Within LAK on r2SCAN geometries, a Zn atom (bonded to 4 O; 3.46 Å from the defect) at interstitial H (charge +1; as a hydroxyl; nearest metals Zn at 2.2 Å, Zn at 2.4 Å, Zn at 2.4 Å, Zn at 2.5 Å and Zn at 3.2 Å) in amorphous In-Ga-Zn oxide (In:Ga:Zn = 2:1:3) (remark: such values missed their lab check; a learned potential made the glass; includes a lasting rearrangement of the glass) is found to have a ⁶⁷Zn quadrupole coupling C_Q (eQV_zz/h) of -14.5 MHz. A Zn atom (bonded to 5 O; 3.20 Å from the defect) at an O vacancy with one H 2.7 Å away (charge -1; as H on metal; the missing O was bonded to 2 In and 2 Zn; the metals nearest to the vacant site are In at 1.7 Å, Zn at 1.9 Å, In at 2.0 Å, Zn at 2.7 Å and Ga at 3.6 Å) in a-InGaZnO (In:Ga:Zn = 5:1:6) was studied in LAK on r2SCAN geometries (remark: such values missed their lab check; a learned potential made the glass; it may ionize in a larger cell; metals trap two of the electrons, and in HSE06 such forms are almost never as stable as charge +1), where its ⁶⁷Zn quadrupole coupling C_Q (eQV_zz/h) equals 15.1 MHz. A Zn atom (bonded to 5 O; to 4 O without the defect; 2.65 Å from the defect) at interstitial H (charge -1; as a hydroxyl; nearest metals Zn at 2.6 Å, Zn at 2.7 Å, In at 2.7 Å, Ga at 3.0 Å and Zn at 3.2 Å) in amorphous In-Ga-Zn oxide (In:Ga:Zn = 2:1:2) was studied in DFT-r2SCAN (remark: such values missed their lab check; a learned potential made the glass; it may ionize in a larger cell; metals trap two of the electrons, and in HSE06 such forms are almost never as stable as charge +1; includes a lasting rearrangement of the glass), where its ⁶⁷Zn quadrupole coupling C_Q (eQV_zz/h) equals -19.9 MHz and its electric-field-gradient (EFG) asymmetry η equals 0.65. Within DFT-r2SCAN, a Zn atom (bonded to 4 O; 3.45 Å from the defect) at an O vacancy holding one H (charge -1; as H on metal; the missing O was bonded to 3 In and 1 Zn; nearest metals Zn at 2.1 Å, In at 2.3 Å, In at 2.5 Å, In at 2.5 Å and In at 2.8 Å) in amorphous InGaZnO<sub>4</sub> with a low mass density of 5.53 g cm⁻³ (remark: such values missed their lab check; a learned potential made the glass; it may ionize in a larger cell; metals trap two of the electrons, and in HSE06 such forms are almost never as stable as charge +1) is found to have a ⁶⁷Zn quadrupole coupling C_Q (eQV_zz/h) of 27.4 MHz and an electric-field-gradient (EFG) asymmetry η of 0.58.